Calculations on In₃AlGa₂P₆ (P31m, No. 157) (ε_biax = +1% in the (0001) plane) with DFT-PBEsol yield a hole effective mass (harmonic mean over directions) of 0.227 mₑ, a strain energy of 2.256 meV per atom and an avg. in-plane stress (+ = tension) of 1.551 GPa.

Calculations on HgGaS₂Cl (P2/m, No. 10) with DFT-PBE yield a hole effective mass (harmonic mean over directions) of 0.746 mₑ.

Calculations on γ-silicon nitride (8 GPa) with revPBE (remark: doubtful) yield a hole effective mass (harmonic mean over directions) of 0.748 mₑ.

Calculations on ordered Hf₀.₇₅Zr₀.₂₅O₂ (P4̄m2, No. 115) (ε_biax = -1.6% in the (100) plane) with DFT-PBEsol (remark: doubtful) yield a hole effective mass (harmonic mean over directions) of 1.098 mₑ.

With DFT (r2SCAN), we obtain for SnGeHf₂O₈ (Cmm2, No. 35) (8 GPa) a hole effective mass (harmonic mean over directions) of 1.786 mₑ.

Calculations on LuYSc₂O₆ (R32, No. 155) with DFT-PBE yield a hole effective mass (harmonic mean over directions) of 0.767 mₑ.

With SCAN, we obtain for In2GeSiO7 (Cm) (+2.4% biaxial strain in the (010) plane) (remark: doubtful) a hole effective mass (harmonic mean over directions) of 2.574 mₑ.

Calculations on YIn4N5 (R-3m) with DFT-PBE (remark: doubtful: the gap is so narrow that the bands may be inverted) yield a hole effective mass (harmonic mean over directions) of 0.565 mₑ.